DFT results

r2SCAN-D4//ωB97X-D3(BJ) run on gas-phase dissociative ionization e⁻ + AlH(vinyl) → AlH⁺ + C2H3 + 2 e⁻ (remark: not checked against measurements) finished: thermodynamic energy threshold E_thr at 0 K = 10.46 eV
ωB97M-V/C-PCM//B3LYP-D4 run on the aqueous cleavage of the Si-Ge bond of SiH(SiH3)2-GeH3 (a cluster model of SiGe) by F⁻, 3 further explicit waters, etchant at 1 mol/L, an alternative to the lowest path found, direct path with no adduct (remark: this method missed its lab check; ωB97M-V's barriers for Ge and SiGe are far above those from measured etch rates) finished: ΔG‡ at 25 °C (maximum rise in G from the reactants or any prior minimum) = 86.0 kJ mol⁻¹
r2SCAN on r2SCAN+rVV10 geometries run on amorphous Si₂₈B₆P₄O₇₅ (BPSG, 3 B : 2 P : 14 Si), reaction Si-O + H2O → Si-OH + H-O of one molecule with one Si-O bond, at one 1.62 Å bond picked for a low transition state, with the attacked Si bonded to 4 O, and the leaving O to 2 Si at an angle of 133° to the bond (remark: the same calculation in r2SCAN+rVV10 missed its lab check on reaction energies; the glass is a bond-switching model) finished: E(product) − E(empty glass) − E(free molecule) = -0.39 eV
LAK on r2SCAN geometries run on a-In–Ga–Zn–O with cation ratio In:Ga:Zn = 1:1:4, Zn atom (bonded to 4 O; 2.74 Å from the defect) at interstitial H (charge -1; as a hydroxyl; nearest metals Zn at 2.2 Å, Zn at 2.7 Å, In at 2.7 Å, Zn at 2.7 Å and Zn at 2.8 Å) (remark: such values missed their lab check; a learned potential made the glass; it may ionize in a larger cell; metals trap two of the electrons, and in HSE06 such forms are almost never as stable as charge +1) finished: ⁶⁷Zn quadrupole coupling constant (C_Q) = 14.8 MHz